DFT results

Formula & System & Theory & Remark & Thermochemical threshold energy at 0 K [eV] \\
\hline
RhOCl⁺ + Cl + 2e⁻ channel in electron ionization of gaseous RhOCl2 & - & ωB97M-V//ωB97X-D3(BJ) & not checked against measurements; a ground state's spin is unsure & 12.68 \\
gas-phase dissociative ionization e⁻ + HNEt2 → CH3CHNHCH2CH3⁺ + H + 2 e⁻ & parent molecule: diethylamine & B2GP-PLYP-D3(BJ)//ωB97X-D3(BJ) & this method's mean absolute error is over its lab check's limit & 8.94 \\
dissociative electron attachment to gas-phase GeH2F yielding H⁻ and GeHF & - & ωB97M-V//ωB97X-D3(BJ) & not checked against measurements & 1.00 \\
electron-impact ion-pair formation from gas-phase SiBr2I2 giving SiBrI2⁺ and Br⁻ & - & PBE0-D3(BJ)//ωB97X-D3(BJ) & not checked against measurements & 7.71 \\
gas-phase dissociative electron attachment e⁻ + GaMe2(OPh) → GaMe2 + OPh⁻ & - & B2GP-PLYP-D3(BJ)//ωB97X-D3(BJ) & not checked against measurements & 1.33 \\
the gas-phase dissociative electron attachment e⁻ + LaBr3 → LaBr2 + Br⁻ & - & ωB97M-V//ωB97X-D3(BJ) & not checked against measurements & 1.46 \\
the gas-phase ion-pair formation e⁻ + MoCl5 → MoCl4⁺ + Cl⁻ + e⁻ & - & CCSD(T)//ωB97X-D3(BJ) & not checked against measurements; some of this molecule's thresholds have a large triples correction & 7.12 \\
gas-phase ion-pair formation e⁻ + Si(iBu)Cl2 → Si(iBu)Cl⁺ + Cl⁻ + e⁻ & - & CCSD(T)//ωB97X-D3(BJ) & not checked against measurements & 8.01 \\
reaction Al(SiH3)Cl2(g) + e⁻ → AlCl2(g) + SiH3⁻(g) & - & PBE0-D3(BJ)//ωB97X-D3(BJ) & not checked against measurements & 1.60 \\
dissociative ionization of gaseous OsOCl3 into OsOCl2 + Cl⁺ + 2 e⁻ by electron impact & - & PBE0-D3(BJ)//ωB97X-D3(BJ) & not checked against measurements & 15.65 \\
gas-phase dissociative electron attachment e⁻ + MgCl(OiPr) → Mg(OiPr)⁻ + Cl & - & B2GP-PLYP-D3(BJ)//ωB97X-D3(BJ) & not checked against measurements & 3.57 \\
the gas-phase dissociative ionization e⁻ + CF3COOH → CF3 + HOCO⁺ + 2 e⁻ & parent molecule: trifluoroacetic acid & PBE0-D3(BJ)//ωB97X-D3(BJ) & - & 11.80 \\
the gas-phase ion-pair formation e⁻ + ZnMeI → ZnMe⁺ + I⁻ + e⁻ & - & ωB97M-V//ωB97X-D3(BJ) & not checked against measurements & 7.75 \\
the gas-phase ion-pair formation e⁻ + CFCl2 → CFCl⁺ + Cl⁻ + e⁻ & - & PBE0-D3(BJ)//ωB97X-D3(BJ) & not checked against measurements & 9.19 \\
dissociative ionization of gaseous AsH2(SH) into AsH(SH) + H⁺ + 2 e⁻ by electron impact & - & r²SCAN-D4//ωB97X-D3(BJ) & not checked against measurements & 16.37 \\
gas-phase ion-pair formation e⁻ + nBuNH2 → NH2CH2CH2⁺ (rearranged) + C2H5⁻ + e⁻ & parent molecule: butylamine & CCSD(T)//ωB97X-D3(BJ) & not checked against measurements & 9.23 \\